Simulation summary

Compound, Symmetry, Case, Method, Remark, ⁹¹Zr anisotropic hyperfine coupling constant b (A∥ = a + 2b) [MHz]
monoclinic zirconium dioxide, P2_1/c, "Ta_Zr–H_i pair, charge +1, spin 1/2, about C1 symmetry, nucleus: Zr with 7 O at 2.05 to 2.25 Å, 3.4 Å from the atom with the most spin", r2SCAN on HSE06 geometries, hardly checked against measurements for such a metal; this charge is never the stable one; the isotropic part lacks core polarization; in a test radical the isotropic part was over 25% off the all-electron value, 0.62